Simulation summary

We ran r2SCAN+rVV10 with HSE06 band edges on Ta on Mo's site in Cu2MoSe4 (P-42m) and found that its number of unpaired electrons (q = 0) is 1 and its number of unpaired electrons (q = -1) is 0.00.
When Sr vacancy in Sr4SbAsO (I4mm) (site 4b at 0 0.5 0.16) is calculated with r2SCAN+rVV10 with HSE06 band edges (remark: further charges may be stable), the number of unpaired electrons (q = -1) is 1 and the number of unpaired electrons (q = -2) is 0.00.
When a Sb-on-S antisite defect (SbS) in CoSbS<sub>3</sub> (Pnma, orthorhombic) (on the 4c site with fractional coordinates (0.5, 0.25, 0.6)) is calculated with r2SCAN with HSE06 band edges (remark: further charges may be stable), the number of unpaired electrons (q = 0) is 1 and the number of unpaired electrons (q = -1) is 0.00.
When interstitial N (N<sub>i</sub>) in B1 AlN is calculated with r2SCAN with HSE06 band edges, the number of unpaired electrons (q = +2) is 1, the number of unpaired electrons (q = +1) is 0.00, the number of unpaired electrons (q = 0) is 1 and the number of unpaired electrons (q = -1) is 0.00.
We ran r2SCAN with HSE06 band edges on a Pd vacancy (VPd) in PdB<sub>2</sub>O<sub>4</sub> (I-42d, tetragonal) (site at 0 0 0, multiplicity 4, Wyckoff letter a) (remark: further charges may be stable) and found that its number of unpaired electrons (q = -1) is 1 and its number of unpaired electrons (q = -2) is 0.00.
When interstitial Ta (Ta<sub>i</sub>) in M'-YTaO<sub>4</sub> is calculated with r2SCAN with HSE06 band edges, the number of unpaired electrons (q = +5) is 0.00, the number of unpaired electrons (q = +4) is 1, the number of unpaired electrons (q = +3) is 0.00, the number of unpaired electrons (q = +2) is 1, the number of unpaired electrons (q = +1) is 0.00 and the number of unpaired electrons (q = 0) is 1.
We ran r2SCAN with HSE06 band edges on As on Si's site in MnAlSi (I4mm) (remark: further charges may be stable) and found that its number of unpaired electrons (q = +1) is 0.00 and its number of unpaired electrons (q = 0) is 1.
We ran r2SCAN with HSE06 band edges on H at an interstitial site (H<sub>i</sub>) in Li<sub>2</sub>O<sub>2</sub> (lithium oxide) (P-62m, hexagonal) (remark: further charges may be stable) and found that its number of unpaired electrons (q = 0) is 1 and its number of unpaired electrons (q = -1) is 0.00.
When F on Te's site in 3R-MoTe2 (R3m) (site 3a at 0 0 0.25) is calculated with r2SCAN+rVV10 with HSE06 band edges, the number of unpaired electrons (q = +1) is 0.00, the number of unpaired electrons (q = 0) is 1 and the number of unpaired electrons (q = -1) is 0.00.
When N on O's site in NaTa3O8 (Ibam) (site 16k at 0.19 0.36 0.3) is calculated with r2SCAN with HSE06 band edges (remark: further charges may be stable), the number of unpaired electrons (q = +3) is 0.00, the number of unpaired electrons (q = +2) is 1 and the number of unpaired electrons (q = -1) is 0.00.
When a F-for-O substitution (F<sub>O</sub>) in V<sub>2</sub>O<sub>3</sub>(SeO<sub>3</sub>)<sub>2</sub> (P2<sub>1</sub>/c, monoclinic) (on the 4e position, fractional coordinates 0.06, 0.54, 0.84) is calculated with r2SCAN+rVV10 with HSE06 band edges (remark: further charges may be stable), the number of unpaired electrons (q = +1) is 0.00 and the number of unpaired electrons (q = 0) is 1.
When an O vacancy (VO) in kotoite-type Mg<sub>3</sub>(BO<sub>3</sub>)<sub>2</sub> (Wyckoff position 8h (0.2, 0.7, 0.36)) is calculated with r2SCAN with HSE06 band edges, the number of unpaired electrons (q = +2) is 0.00, the number of unpaired electrons (q = 0) is 0.00, the number of unpaired electrons (q = -1) is 1 and the number of unpaired electrons (q = -2) is 0.00.
When a H vacancy (VH) in C<sub>20</sub>H<sub>10</sub>BF<sub>2</sub>N<sub>3</sub>S<sub>4</sub> (P-1, triclinic) (2i site at (0.34, 0.01, 0.49)) is calculated with r2SCAN+rVV10 with HSE06 band edges, the number of unpaired electrons (q = 0) is 1 and the number of unpaired electrons (q = -1) is 0.00.
We ran r2SCAN with HSE06 band edges on a Zn vacancy (VZn) in lithium niobate-type ZnGeO<sub>3</sub> and found that its number of unpaired electrons (q = +2) is 0.00, its number of unpaired electrons (q = +1) is 1, its number of unpaired electrons (q = 0) is 0.00, its number of unpaired electrons (q = -1) is 1 and its number of unpaired electrons (q = -2) is 0.00.
When O on Sb's site in YNiSb (F-43m) is calculated with r2SCAN with HSE06 band edges, the number of unpaired electrons (q = +1) is 0.00 and the number of unpaired electrons (q = 0) is 1.
When interstitial Fe in zinc-blende CdS (F-43m) is calculated with r2SCAN with HSE06 band edges (remark: further charges may be stable), the number of unpaired electrons (q = +3) is 5, the number of unpaired electrons (q = +2) is 4 and the number of unpaired electrons (q = +1) is 3.
When a S-on-Ge antisite defect (SGe) in GeSeS (P2<sub>1</sub>/c, monoclinic) is calculated with r2SCAN+rVV10 with HSE06 band edges (remark: further charges may be stable), the number of unpaired electrons (q = +2) is 0.00, the number of unpaired electrons (q = +1) is 1 and the number of unpaired electrons (q = 0) is 0.00.
We ran r2SCAN+rVV10 with HSE06 band edges on an As-for-S substitution (AsS) in MgPSeS<sub>2</sub> (C2/m, monoclinic) (remark: further charges may be stable) and found that its number of unpaired electrons (q = +3) is 0.00, its number of unpaired electrons (q = +1) is 0.00, its number of unpaired electrons (q = 0) is 1 and its number of unpaired electrons (q = -1) is 0.00.
We ran r2SCAN with HSE06 band edges on a Sc-for-Mg substitution (ScMg) in T2-MgAl<sub>2</sub>C<sub>2</sub> (P-3m1, trigonal) (remark: further charges may be stable) and found that its number of unpaired electrons (q = +1) is 0.00 and its number of unpaired electrons (q = 0) is 1.
We ran r2SCAN with HSE06 band edges on a Cl-for-O substitution (ClO) in ZrTiO<sub>4</sub> (zirconium titanium oxide) (P2/c, monoclinic) (4g site at (0.24, 0.08, 0.59)) (remark: further charges may be stable) and found that its number of unpaired electrons (q = +1) is 0.00 and its number of unpaired electrons (q = 0) is 1.
We ran r2SCAN with HSE06 band edges on C on P's site in Mg2SnSiP4 (I-4) and found that its number of unpaired electrons (q = 0) is 1 and its number of unpaired electrons (q = -1) is 0.00.
We ran r2SCAN+rVV10 with HSE06 band edges on a Te-on-Ga antisite defect (TeGa) in defect chalcopyrite ZnGa<sub>2</sub>Te<sub>4</sub> (I-4, tetragonal) (on the 2c site with fractional coordinates (0, 0.5, 0.25)) and found that its number of unpaired electrons (q = +1) is 0.00, its number of unpaired electrons (q = 0) is 1, its number of unpaired electrons (q = -1) is 0.00, its number of unpaired electrons (q = -2) is 1 and its number of unpaired electrons (q = -3) is 0.00.
When a vanadium-for-Zn substitution in Ba<sub>3</sub>SrZn<sub>2</sub>W<sub>2</sub>O<sub>12</sub> (R3m, rhombohedral) (site at 0 0 0.12, multiplicity 3, Wyckoff letter a) is calculated with r2SCAN with HSE06 band edges (remark: further charges may be stable), the number of unpaired electrons (q = +3) is 0.00, the number of unpaired electrons (q = +2) is 1, the number of unpaired electrons (q = +1) is 2 and the number of unpaired electrons (q = 0) is 3.
We ran r2SCAN with HSE06 band edges on Ta on Ge's site in zinc-blende GeSi (F-43m) and found that its number of unpaired electrons (q = +1) is 0.00, its number of unpaired electrons (q = 0) is 1 and its number of unpaired electrons (q = -1) is 2.
We ran r2SCAN+rVV10 with HSE06 band edges on an In vacancy (VIn) in CdInSbTe (R3m, rhombohedral) and found that its number of unpaired electrons (q = +1) is 0.00, its number of unpaired electrons (q = -1) is 0.00, its number of unpaired electrons (q = -2) is 1 and its number of unpaired electrons (q = -3) is 0.00.
When a Ca-on-Sb antisite defect (CaSb) in PbSb2O6-type CaSb<sub>2</sub>O<sub>6</sub> is calculated with r2SCAN with HSE06 band edges, the number of unpaired electrons (q = -2) is 1 and the number of unpaired electrons (q = -3) is 0.00.
When a Hg-on-Na antisite defect (HgNa) in Na<sub>4</sub>HgP<sub>2</sub> (sodium mercury phosphide) (R-3m, rhombohedral) (on the 6c site with fractional coordinates (0, 0, 0.4)) is calculated with r2SCAN+rVV10 with HSE06 band edges, the number of unpaired electrons (q = +1) is 0.00, the number of unpaired electrons (q = 0) is 1 and the number of unpaired electrons (q = -1) is 0.00.
When a La-for-Ca substitution (LaCa) in Ca<sub>5</sub>MgTe<sub>6</sub> (calcium magnesium telluride) (C2/m, monoclinic) (site at 0 0 0, multiplicity 2, Wyckoff letter a) is calculated with r2SCAN+rVV10 with HSE06 band edges, the number of unpaired electrons (q = +1) is 0.00 and the number of unpaired electrons (q = 0) is 1.
We ran r2SCAN+rVV10 with HSE06 band edges on Cr on W's site in 2H-WSe2 (P63/mmc) and found that its number of unpaired electrons (q = 0) is 0.00 and its number of unpaired electrons (q = -1) is 1.
We ran r2SCAN with HSE06 band edges on a Ba vacancy (VBa) in BaZn<sub>2</sub>Si<sub>2</sub>O<sub>7</sub> (Cmcm, orthorhombic) (remark: further charges may be stable) and found that its number of unpaired electrons (q = -1) is 1 and its number of unpaired electrons (q = -2) is 0.00.
We ran r2SCAN with HSE06 band edges on Zn at an interstitial site (Zn<sub>i</sub>) in rutile (TiO<sub>2</sub>) (remark: further charges may be stable) and found that its number of unpaired electrons (q = +2) is 0.00 and its number of unpaired electrons (q = +1) is 1.
We ran r2SCAN with HSE06 band edges on a N-for-O substitution (NO) in γ-Ca<sub>2</sub>SiO<sub>4</sub> (Pnma, orthorhombic) (on the 4c site with fractional coordinates (0.41, 0.25, 0.25)) and found that its number of unpaired electrons (q = +1) is 2, its number of unpaired electrons (q = 0) is 1 and its number of unpaired electrons (q = -1) is 0.00.